At the rev-vdW-DF2 level, the dissociation of adsorbed CC(O)CO into adsorbed CC(C)O and O on Mo(111) (remark: this method missed its lab check) shows an activation barrier from the adsorbed reactant of 0.81 eV.
According to rev-vdW-DF2, the reaction Si(CH3)(N(C(CH3)(NCH(CH3)2))(CH(CH3)2))* → iPr-amd* + SiCH3* on Cu(111) (iPr-amd: N,N'-diisopropylacetamidinate) (remark: this method missed its lab check) has an activation barrier from the adsorbed reactant of 0.51 eV.
According to RPBE//rev-vdW-DF2, the dissociation of adsorbed SiBr2CH3 into adsorbed SiBrCH3 and Br on W(110) (remark: further bonds break past the saddle; the top lies below the separated reactants or products) has an activation barrier from the adsorbed reactant of 1.93 eV.
According to rev-vdW-DF2, the reaction Ru(cyclo[CCHCHCHCH])(Cp)* → Ru(Cp)* + cyclo[CCHCHCHCH]* on Ru(0001) (remark: this method missed its lab check) has an activation barrier from the adsorbed reactant of 0.79 eV.
At the r²SCAN+rVV10//rev-vdW-DF2 level, the decomposition of chemisorbed or physisorbed SiH2CH2CHCH2 to surface-bound SiHCH2CHCH2 and H on Co/Si-terminated CoSi(100) (remark: the same calculation in rev-vdW-DF2 missed its lab check; the slab's lower magnetic state isn't used; the top lies below the separated reactants or products) shows an activation barrier from the adsorbed reactant of 0.24 eV.
At the rev-vdW-DF2 level, the reaction CH3O* → HCHO* + H* on Si-terminated ZrSi2(021) (axes c < a < b) (remark: this method missed its lab check) shows an activation barrier from the adsorbed reactant of 1.63 eV.
At the rev-vdW-DF2 level, the reaction Mo(C6H6)2* → Mo(cyclo[CCHCHCHCHCH])(C6H6)* + H* on Si-terminated Mo3Si(110) (remark: this method missed its lab check; the barrier may be too low, as DFT didn't follow the whole path) shows an activation barrier from the adsorbed reactant of 0.62 eV and an energy of the transition state relative to the gas-phase reactant of -0.36 eV.
At the RPBE//rev-vdW-DF2 level, the reaction star-C4* → CCC* + C* on Ni-terminated δ-Ni2Si(100) (axes b < a < c) (star-C4: three bare carbon atoms around a fourth) (remark: the surface itself rearranges) shows an activation barrier from the adsorbed reactant of 0.85 eV.